When [Ge(C6H4NO2)(OH)4]- (solvent: water) (octahedral, singlet, ligand bound by 1 carboxyl O and 1 ring N; ligand, in any protonation state: picolinate) is calculated with ωB97M-V/SMD//B3LYP-D4 with no outer waters, the IAO partial charge of Ge is 1.65 e, the intrinsic atomic orbital charge on the picolinate ligand is -0.44 e, the average OH ligand charge (IAO) is -0.55 e and the partial charge on the most positive H atom from intrinsic atomic orbital analysis is 0.386 e.